DFT results

DFT-PBEsol gives Ti6Ga2C (P4/mmm) a net spin moment of 0.00 Bohr magnetons per atom.
DFT (r2SCAN) predicts that Bi7Al16NbSe32 (bismuth aluminum niobium selenide) (I4, #79) (remark: the magnetic order is undecided) has a net spin moment of 0.04 Bohr magnetons per atom.